When Zn-vacancy-assisted migration of Zn-site Ga in zincite (ZnO) (path: the lowest for long-range travel within one plane, charge -1) is calculated with HSE06 (remark: not checked against measurements), the migration barrier is 1.67 eV.
When the Si adatom on ZrSi2(021) (C49 phase, Si-terminated) (ideal cut) is calculated with r²SCAN (remark: this method missed its lab check on pure metals' adatoms; a lower path may exist; another, rearranged cut of this plane is lower; this ideal face wouldn't be stable in equilibrium), the migration energy Em for motion across [100] is 1.48 eV.
We ran r²SCAN on Ti hopping between interstitial positions in diamond cubic Si (Fd-3m, cubic) (path: the lowest for long-range travel, charge +1) and found that its migration barrier is 1.94 eV.
When Ru vacancy in Ru2Si (Pnma) is calculated with PBEsol (remark: the same calculation in r2SCAN missed its lab check on diffusion in compounds), the activation energy for migration along [100] is 1.96 eV, the sum of defect formation energy and migration barrier along a, stoichiometric crystal at 300 °C is 3.61 eV, the migration energy along the b axis is 1.61 eV, the b-axis diffusion activation energy, E_f + Em, stoichiometric crystal at 300 °C is 3.26 eV, the Em along c is 2.01 eV and the defect formation energy plus migration barrier along the c axis, stoichiometric crystal at 300 °C is 3.66 eV.